Crystal	Symmetry	System	Theory	Remark	Result	observed
MoC	P4/nmm	at 10 GPa	r2SCAN meta-GGA	-	computed band gap 0.00 eV	MoC (NaCl type, Fm-3m) at ambient pressure: band gap 0 eV (a metal, no gap)
Nb3MoS2Se6	P3m1	-	rev-vdW-DF2	doubtful	density of electronic states g(E) within roughly 0.4 eV on either side of the Fermi level 0.555 states/eV per atom	-